At the r2SCAN+rVV10//rev-vdW-DF2 level, the elementary step CCCCC* + * → CCC* + C2* on Si-terminated CoSi2(111) (remark: not checked against measurements; the surface itself rearranges) shows a reaction energy (each species adsorbed separately) of 0.64 eV.
According to r2SCAN+rVV10//rev-vdW-DF2, the reaction MoCp2Cl2* + AlH3* → MoCp2Cl* + AlH3Cl* on Mo(110) (remark: this method puts whole depositions too far uphill; a bond is so stretched that an adsorbate may be little more than its pieces) has a reaction energy (each species adsorbed separately) of -2.97 eV.
At the r2SCAN+rVV10//rev-vdW-DF2 level, the decomposition of surface-bound CH3CH(CH3)C(CH3)CH3 to surface-bound CH3C(CH3)C(CH3)CH3 and hydrogen adatom on Ru(10-11) (remark: not checked against measurements) shows a reaction energy (each species adsorbed separately) of -0.74 eV.
At the RPBE//r2SCAN+rVV10 level, the reaction H* + H* → H2(g) (recombinative desorption) at the two atoms of one dimer (Si-H and Si-H) on H-covered Si0.5Ge0.5(001)-2×1, coherently strained to Si (−2.0% in-plane strain) (2.36 nm² cell) (remark: not checked against measurements; one random arrangement of the alloy) shows a reaction energy (to the separated products) of 1.73 eV, a reaction energy (to the adsorbed products, before desorption) of 1.75 eV and a desorption energy of the gaseous product of -0.02 eV.
At the r2SCAN+rVV10//rev-vdW-DF2 level, the reaction Al(N(CH3)2)(CH3)2* → Al(CH3)2* + N(CH3)2* on Al-terminated γ-TiAl(110) (remark: this method puts whole depositions too far uphill; the slab's lower magnetic state isn't used) shows a reaction energy (each species adsorbed separately) of 0.52 eV.
At the optB88-vdW//rev-vdW-DF2 level, the reaction TiCp2* → Ti(Cp)* + (Cp)* on Al-terminated Al3Ti(110) (remark: this method puts whole depositions too far uphill; a bond is so stretched that an adsorbate may be little more than its pieces) shows a reaction energy (each species adsorbed separately) of -0.47 eV.
According to optB88-vdW//rev-vdW-DF2, the step in which adsorbed RhF6 and adsorbed Al react to give adsorbed RhF5 and adsorbed AlF on Rh(111) (remark: this method puts whole depositions too far uphill) has a reaction energy (each species adsorbed separately) of -3.31 eV.
At the ωB97M-V//r2SCAN+rVV10 level, the reaction [C2H2N3]* + Ru(EtCp)2 → EtCp* + [C2H2N3]Ru(EtCp) (Ru(EtCp)2 = bis(ethylcyclopentadienyl)ruthenium) at a full inhibitor layer of 1,2,4-triazole (bound by triazole + OH* → C2H2N3* + H2O; 3.4 per nm²) on OH-terminated amorphous SiO2 (4.1 OH nm⁻²) (1.45 nm² cell) (remark: not checked against measurements; one patch of a glass that a learned potential made; the slab has a lower form) shows a reaction energy (from the separated reactants to the separated products) of 2.56 eV.